Simulation summary

When tetragonal Al2GaInSb4 (#111) is calculated with MACE-MPA-0+D3(BJ) (machine-learned potential), the C44 is 32.00 GPa.
We ran r2SCAN on MgZn3O4 (Cc) (-1% biaxial strain in the (001) plane) and found that its orientationally averaged effective hole mass (harmonic average) is 0.816 mₑ, its ΔE vs. the undeformed cell is 1.418 meV/atom and its average in-plane normal stress (+ tensile, − compressive) is -1.850 GPa.
We ran MACE-MPA-0+D3(BJ) (machine-learned potential) on monoclinic Ga2In4P3Sb3 (#8) (+0.8% biaxial strain in the (001) plane) and found that its ΔE vs. the undeformed cell is 0.847 meV/atom and its average in-plane normal stress (+ tensile, − compressive) is 0.605 GPa.
When rhombohedral ordered AlP0.4As0.6 (#160) is calculated with PBE, the transverse sound velocity vt of the polycrystalline aggregate is 3.694 km/s and the elastic-constant Debye temperature TD is 433.3 K.
We ran PBE on rhombohedral lithium scandium tetrafluoride (#166) (at 6 GPa) and found that its volume change is -7.884 %.
When CdHgSe2 (P-4m2) is calculated with PBEsol (remark: doubtful), the C44 is 20.57 GPa, the Voigt-Reuss-Hill Poisson ratio ν_VRH is 0.380, the polycrystalline longitudinal elastic wave velocity vl is 3.196 km/s, the transverse sound velocity vt of the polycrystalline aggregate is 1.404 km/s and the elastic-constant Debye temperature TD is 154.3 K.
We ran LDA on α-zinc dichloride and found that its energy difference ΔE with respect to the Pna21 phase is -2.60 meV/atom.
We ran LDA on hexagonal MnKCO3F (#187) (remark: not the ground state) and found that its atomic volume is 12 Å³ per atom.
When an ultrathin sheet of Bi2SeTe2 is calculated with CHGNet 0.3.0 (machine-learned potential) (remark: without LO-TO splitting), the top zone-centre optical mode is 110 cm^-1.
When trigonal ordered In0.25Ga0.75Se (#156) (+1.5% uniaxial strain along [11-20], other dimensions held) is calculated with PBE+D3(BJ), the ΔE vs. the undeformed cell is 1.344 meV/atom and the axial stress under uniaxial loading (tensile positive) is 1.207 GPa.
When hexagonal Mn2SrBaO6 (#194) (+1% biaxial strain in the (0001) plane) is calculated with PBEsol (remark: not the ground state), the largest local spin magnetic moment μ_spin is 2.643 μ_B, the ΔE vs. the undeformed cell is 1.909 meV/atom and the average in-plane normal stress (+ tensile, − compressive) is 2.703 GPa.
When rhombohedral Ga2ZnRuSc4 (#166) (-2.25% uniaxial strain along [0001]) is calculated with PBEsol, the atomic volume is 17 Å³ per atom.